DFT results

We ran GGA-PBEsol on hexagonal close-packed Ti and found that its resistivity–mean free path product in the basal plane is 12.35 10⁻¹⁶ Ω m² and its product of resistivity and electron mean free path along the c direction is 9.785 10⁻¹⁶ Ω m².
When Al₂Ni in P-3m1, trigonal is calculated with GGA-PBEsol, the resistivity–mean free path product in the basal plane is 10.22 10⁻¹⁶ Ω m² and the product of resistivity and electron mean free path along the c direction is 8.972 10⁻¹⁶ Ω m².
When Ag in Fm-3m (-1.5% biaxial strain in the (001) plane) is calculated with r²SCAN, the resistivity–mean free path product in the basal plane is 8.471 10⁻¹⁶ Ω m² and the product of resistivity and electron mean free path along the c direction is 8.377 10⁻¹⁶ Ω m².
We ran GGA-PBEsol on AlRu₂Mo₃ in P4/mmm, tetragonal and found that its resistivity–mean free path product in the basal plane is 5.801 10⁻¹⁶ Ω m², its product of resistivity and electron mean free path along the c direction is 22.69 10⁻¹⁶ Ω m², its ν_H is 0.293, its polycrystalline longitudinal sound velocity is 6.386 km/s, its isotropic aggregate V_S is 3.455 km/s and its Debye temperature (elastic) is 470.6 K.
When blue gold (In₂Au) ((111) in-plane biaxial strain of +2%) is calculated with GGA-PBEsol, the resistivity–mean free path product in the basal plane is 11.49 10⁻¹⁶ Ω m², the product of resistivity and electron mean free path along the c direction is 12.09 10⁻¹⁶ Ω m² and the average in-plane stress (σ_xx + σ_yy)/2 (tensile > 0) is 2.216 GPa.
We ran PBE+rVV10L on B2 RuTi ((001) in-plane biaxial strain of +0.5%) and found that its resistivity–mean free path product in the basal plane is 15.35 10⁻¹⁶ Ω m², its product of resistivity and electron mean free path along the c direction is 15.57 10⁻¹⁶ Ω m², its E_strain is 0.982 meV per atom and its average in-plane stress (σ_xx + σ_yy)/2 (tensile > 0) is 2.257 GPa.
We ran GGA-PBEsol on NbW₂ in I4/mmm, tetragonal and found that its resistivity–mean free path product in the basal plane is 8.681 10⁻¹⁶ Ω m² and its product of resistivity and electron mean free path along the c direction is 10.55 10⁻¹⁶ Ω m².
We ran GGA-PBEsol on MoWHfC₃ in P3m1, trigonal and found that its resistivity–mean free path product in the basal plane is 8.571 10⁻¹⁶ Ω m², its product of resistivity and electron mean free path along the c direction is 9.523 10⁻¹⁶ Ω m², its ν_H is 0.283, its polycrystalline longitudinal sound velocity is 6.601 km/s, its isotropic aggregate V_S is 3.630 km/s and its Debye temperature (elastic) is 545.5 K.
When CsN₂ in I4/mmm, tetragonal is calculated with r²SCAN, the resistivity–mean free path product in the basal plane is 25.25 10⁻¹⁶ Ω m² and the product of resistivity and electron mean free path along the c direction is 12.34 10⁻¹⁶ Ω m².
When Cu in Fm-3m, cubic ((001) in-plane biaxial strain of +1.6%) is calculated with r²SCAN, the resistivity–mean free path product in the basal plane is 6.595 10⁻¹⁶ Ω m², the product of resistivity and electron mean free path along the c direction is 6.690 10⁻¹⁶ Ω m² and the average in-plane stress (σ_xx + σ_yy)/2 (tensile > 0) is 1.654 GPa.
When Nb₃Ti in P4/mmm, tetragonal (in the TiW₃ lattice) is calculated with GGA-PBEsol, the resistivity–mean free path product in the basal plane is 3.757 10⁻¹⁶ Ω m² and the product of resistivity and electron mean free path along the c direction is 4.625 10⁻¹⁶ Ω m².
We ran r²SCAN on MoTiTaP₃ in P3m1, trigonal and found that its resistivity–mean free path product in the basal plane is 33.54 10⁻¹⁶ Ω m², its product of resistivity and electron mean free path along the c direction is 25.36 10⁻¹⁶ Ω m², its ν_H is 0.251, its polycrystalline longitudinal sound velocity is 6.639 km/s, its isotropic aggregate V_S is 3.829 km/s and its Debye temperature (elastic) is 511.2 K.
When WC-type MoC is calculated with LDA (VWN), the resistivity–mean free path product in the basal plane is 15.05 10⁻¹⁶ Ω m² and the product of resistivity and electron mean free path along the c direction is 18.36 10⁻¹⁶ Ω m².
When Y₂C in R-3m, rhombohedral ((0001) in-plane biaxial strain of -1%) is calculated with GGA-PBEsol, the resistivity–mean free path product in the basal plane is 14.11 10⁻¹⁶ Ω m², the product of resistivity and electron mean free path along the c direction is 32.96 10⁻¹⁶ Ω m², the E_strain is 2.583 meV per atom and the average in-plane stress (σ_xx + σ_yy)/2 (tensile > 0) is -1.943 GPa.
We ran GGA-PBE on IrRu in P-3m1, trigonal and found that its resistivity–mean free path product in the basal plane is 4.874 10⁻¹⁶ Ω m² and its product of resistivity and electron mean free path along the c direction is 5.713 10⁻¹⁶ Ω m².
We ran GGA-PBEsol on B11 TiAg in P4/nmm and found that its resistivity–mean free path product in the basal plane is 16.45 10⁻¹⁶ Ω m² and its product of resistivity and electron mean free path along the c direction is 20.28 10⁻¹⁶ Ω m².
We ran GGA-PBEsol on TaHfN₂ in P-6m2, hexagonal and found that its resistivity–mean free path product in the basal plane is 19.11 10⁻¹⁶ Ω m² and its product of resistivity and electron mean free path along the c direction is 7.893 10⁻¹⁶ Ω m².
We ran WC on Sr₂N in R-3m, rhombohedral and found that its resistivity–mean free path product in the basal plane is 26.06 10⁻¹⁶ Ω m² and its product of resistivity and electron mean free path along the c direction is 266.3 10⁻¹⁶ Ω m².
We ran GGA-PBEsol on δ-HfN (uniaxial strain ∥ [001]: +2%) and found that its resistivity–mean free path product in the basal plane is 6.440 10⁻¹⁶ Ω m², its product of resistivity and electron mean free path along the c direction is 6.797 10⁻¹⁶ Ω m², its E_strain is 7.704 meV per atom and its uniaxial stress σ (positive in tension) is 10.63 GPa.
We ran GGA-PBEsol on B11 AuTi and found that its resistivity–mean free path product in the basal plane is 11.29 10⁻¹⁶ Ω m² and its product of resistivity and electron mean free path along the c direction is 25.89 10⁻¹⁶ Ω m².
We ran GGA-PBEsol on ordered GaP₀.₅As₀.₅ in R-3m, rhombohedral and found that its resistivity–mean free path product in the basal plane is 8.201 10⁻¹⁶ Ω m² and its product of resistivity and electron mean free path along the c direction is 8.468 10⁻¹⁶ Ω m².
We ran BLYP on B2 AlCo ((111) in-plane biaxial strain of +2.25%) and found that its resistivity–mean free path product in the basal plane is 16.82 10⁻¹⁶ Ω m², its product of resistivity and electron mean free path along the c direction is 17.70 10⁻¹⁶ Ω m², its E_strain is 12.69 meV per atom and its average in-plane stress (σ_xx + σ_yy)/2 (tensile > 0) is 7.336 GPa.
We ran r²SCAN on PtAg in I41/amd and found that its resistivity–mean free path product in the basal plane is 16.81 10⁻¹⁶ Ω m² and its product of resistivity and electron mean free path along the c direction is 12.15 10⁻¹⁶ Ω m².
When L12 InPt₃ in Pm-3m, cubic ((001) in-plane biaxial strain of -0.5%) is calculated with r²SCAN, the resistivity–mean free path product in the basal plane is 9.336 10⁻¹⁶ Ω m², the product of resistivity and electron mean free path along the c direction is 9.877 10⁻¹⁶ Ω m², the E_strain is 0.667 meV per atom and the average in-plane stress (σ_xx + σ_yy)/2 (tensile > 0) is -1.316 GPa.
We ran GGA-PBEsol on L12 TaCo3 in Pm-3m (+1% uniaxial strain along [001]) and found that its resistivity–mean free path product in the basal plane is 9.495 10⁻¹⁶ Ω m², its product of resistivity and electron mean free path along the c direction is 9.364 10⁻¹⁶ Ω m², its E_strain is 1.015 meV per atom and its uniaxial stress σ (positive in tension) is 2.785 GPa.
We ran GGA-PBEsol on Ta in Im-3m, cubic ((001) in-plane biaxial strain of +0.5%) and found that its resistivity–mean free path product in the basal plane is 4.191 10⁻¹⁶ Ω m², its product of resistivity and electron mean free path along the c direction is 4.092 10⁻¹⁶ Ω m², its E_strain is 0.746 meV per atom and its average in-plane stress (σ_xx + σ_yy)/2 (tensile > 0) is 1.229 GPa.
We ran GGA-PBEsol on WTiN in I4₁md, tetragonal and found that its resistivity–mean free path product in the basal plane is 12.21 10⁻¹⁶ Ω m², its product of resistivity and electron mean free path along the c direction is 14.41 10⁻¹⁶ Ω m², its ν_H is 0.292, its polycrystalline longitudinal sound velocity is 6.181 km/s, its isotropic aggregate V_S is 3.350 km/s and its Debye temperature (elastic) is 489.8 K.
When B2 RuAl in Pm-3m (-3% biaxial strain in the (001) plane) is calculated with WC, the resistivity–mean free path product in the basal plane is 5.307 10⁻¹⁶ Ω m² and the product of resistivity and electron mean free path along the c direction is 5.669 10⁻¹⁶ Ω m².
We ran GGA-PBEsol on TiHf₂C₂N in P-3m1, trigonal and found that its resistivity–mean free path product in the basal plane is 12.41 10⁻¹⁶ Ω m², its product of resistivity and electron mean free path along the c direction is 25.32 10⁻¹⁶ Ω m², its ν_H is 0.194, its polycrystalline longitudinal sound velocity is 6.954 km/s, its isotropic aggregate V_S is 4.286 km/s and its Debye temperature (elastic) is 628.3 K.
We ran GGA-PBEsol on WHfC₂ in P-3m1, trigonal (in the HfTaC₂ lattice) and found that its resistivity–mean free path product in the basal plane is 15.14 10⁻¹⁶ Ω m² and its product of resistivity and electron mean free path along the c direction is 13.51 10⁻¹⁶ Ω m².
When InCuAg₂ in I-4m2, tetragonal is calculated with GGA-PBEsol, the resistivity–mean free path product in the basal plane is 8.392 10⁻¹⁶ Ω m², the product of resistivity and electron mean free path along the c direction is 8.441 10⁻¹⁶ Ω m² and the ν_H is 0.396.
We ran GGA-PBEsol on YB₂ in P6/mmm, hexagonal (in the ScB₂ lattice) and found that its resistivity–mean free path product in the basal plane is 7.716 10⁻¹⁶ Ω m² and its product of resistivity and electron mean free path along the c direction is 9.783 10⁻¹⁶ Ω m².